## HoRh2Ge2 in I4/mmm
r²SCAN results
ρλ along the worst axis: 20.7 ×10⁻¹⁶ Ω m²

## tetragonal AlGaFe$_2$ in I4/mmm, no. 139
r²SCAN results
Al 3p PDOS per atom integrated over occupied states: 2.4
occupied Al 3p band centre relative to E$_F$: -4.29 eV